First-principles data

| crystal | space group | system | method | remark | result |
|---|---|---|---|---|---|
| NH$_{2}$/NH$_{3}$-terminated AlN(0001) (3:1, one adsorbate on each top Al atom) | - | surface N atom (bonded to 2 H and Al; accepting 3 H bonds from N, donating an H bond to N; level with the adsorbate-free surface's top heavy atom) beside reacted HF (split into F (on Al) and H (on N)), coverage 1.00 per nm² | r2SCAN on r2SCAN+rVV10 geometries | the slab has an unscreened polarization field; other products may be lower | Bader charge on N in the ground state -1.60 e; Bader charge on N in the core-hole state, including the charge of the hole -1.39 e |
| β-silicon nitride | - | As at the Si position, charge -1, atom: N with 2 Si at 1.62 Å, 1.8 Å from the defect | r2SCAN meta-GGA | - | ground-state Bader charge of N -2.21 e; shift in the QTAIM atomic charge of N from its value in the defect-free crystal 0.10 e |
| pristine ruthenium (0001) substrate | - | N atom (in C2H6N; bonded to 2 C, and to 2 Ru of the surface) of the adsorbed product of the step SiMe3(NMe2) → SiMe3* + NMe2*, coverage 0.99 per nm² | r2SCAN on r2SCAN+rVV10 geometries | the product may have lower forms | Bader charge on N in the ground state -1.08 e; Bader charge on N in the core-hole state, including the charge of the hole -1.13 e; increase in the adsorbate's Bader electron population with the core hole (an overestimate of the charge transfer) 0.71 |
| surface of dried amorphous SiO$_{2}$, with exposed Si atoms under strain and 1.4 free OH per square nanometre | - | N atom (bonded to 3 C, and to Si of the surface) of intact adsorbed NMe3, coverage 0.69 per nm² | r2SCAN on r2SCAN+rVV10 geometries | one small patch, and a learned potential made the glass; the surface is metastable, as it has a lower form | Bader charge on N in the ground state -1.26 e; Bader charge on N in the core-hole state, including the charge of the hole -1.21 e; increase in the adsorbate's Bader electron population with the core hole (an overestimate of the charge transfer) 0.14 |
| wurtzite GaN | P63mc | interstitial W, charge +4, atom: N with 1 W at 1.78 Å and 3 Ga at 2.02 to 2.18 Å, 1.8 Å from the defect | r2SCAN meta-GGA | - | ground-state Bader charge of N -1.36 e; shift in the QTAIM atomic charge of N from its value in the defect-free crystal 0.25 e |
| hydroxylated ($\bar{1}$11) surface of monoclinic HfO$_{2}$ with 2.3 terminal and 2.3 bridging OH groups per nm² | - | N atom (in C4H11HfN2; bonded to 2 C and Hf, and to Hf of the surface; N-C 1.47 to 1.48 Å, N-Hf 2.16 Å, N-surface Hf 2.55 Å) of the adsorbed product of the step O-Hf(NMe2)3* → O-Hf(NMe2)(NMeCH2)* + HNMe2 (earlier: Hf(NMe2)4 binds at O-H and loses NMe2 as HNMe2), coverage 0.76 per nm² | r2SCAN on r2SCAN+rVV10 geometries | the product may have lower forms | Bader charge on N in the ground state -1.31 e; Bader charge on N in the core-hole state, including the charge of the hole -1.22 e; increase in the adsorbate's Bader electron population with the core hole (an overestimate of the charge transfer) 0.23 |
| clean TiN(100) surface | - | N atom (bonded to N) of intact adsorbed N2, coverage 0.86 per nm² | r2SCAN on r2SCAN+rVV10 geometries | - | Bader charge on N in the ground state 0.16 e; Bader charge on N in the core-hole state, including the charge of the hole -0.70 e; increase in the adsorbate's Bader electron population with the core hole (an overestimate of the charge transfer) 1.14 |
| Si(100)-(2×1):Cl with Cl–Si–Si–Cl dimers | - | N atom (in C2H6N; bonded to 2 C, and to Si of the surface; N-C 1.48 to 1.49 Å, N-surface Si 1.82 Å) of reacted Sn(NMe2)4 (split into C4H12Cl2N2Sn (with Cl2 from the slab, with no bond to the surface) and 2 × C2H6N (on Si)), coverage 0.85 per nm² | r2SCAN on r2SCAN+rVV10 geometries | other products may be lower | Bader charge on N in the ground state -1.48 e; Bader charge on N in the core-hole state, including the charge of the hole -1.31 e; increase in the adsorbate's Bader electron population with the core hole (an overestimate of the charge transfer) 0.28 |
| clean m-ZrO$_{2}$($\bar{1}$11) | - | N atom (in C6H18HfN3; bonded to 2 C and Hf) of the adsorbed product of the step Hf(NMe2)4 → Hf(NMe2)3* + NMe2*, coverage 0.75 per nm² | r2SCAN on r2SCAN+rVV10 geometries | the product may have lower forms | Bader charge on N in the ground state -1.30 e; Bader charge on N in the core-hole state, including the charge of the hole -1.20 e; increase in the adsorbate's Bader electron population with the core hole (an overestimate of the charge transfer) 0.24 |
| Mo(110) surface with a 1/2 ML (2×1) oxygen overlayer in threefold sites | - | N atom (in C6H16NSi; bonded to 2 C and Si) of reacted SiH3(NiPr2) (split into C6H16NSi (on O) and H (on Mo)), coverage 0.89 per nm² | r2SCAN on r2SCAN+rVV10 geometries | other products may be lower; the hole is probably overscreened in this small cell | Bader charge on N in the core-hole state, including the charge of the hole -1.34 e; increase in the adsorbate's Bader electron population with the core hole (an overestimate of the charge transfer) 0.26 |
| tetragonal titanium aluminide | P4/mmm, tetragonal | interstitial N (N$_\text{i}$) diffusion, at the highest saddle for diffusion within the (001) plane, N next to 2 Al and 2 Ti | r2SCAN meta-GGA | run without spin, though r2SCAN would give the crystal moments | net Bader charge of nitrogen -2.20 e; nitrogen atomic volume V from Bader partitioning 13.5 Å3 |